Calculated properties

| Crystal | Symmetry | Theory | Remark | Result |
|---|---|---|---|---|
| Zn<sub>2</sub>CdMg<sub>2</sub>Se<sub>5</sub> | #44 | r2SCAN+rVV10 and r2SCAN | signs depend on the cell's orientation | d15 coefficient -6.5 pC/N; d24 coefficient 6.5 pC/N; d31 coefficient -2.4 pC/N; d32 coefficient 2.6 pC/N; d33 coefficient -0.2 pC/N |
| Hf3Pd4Bi4 | I-42m | r2SCAN | signs depend on the cell's orientation | d14 coefficient 2.3 pC/N; d36 coefficient 1.9 pC/N |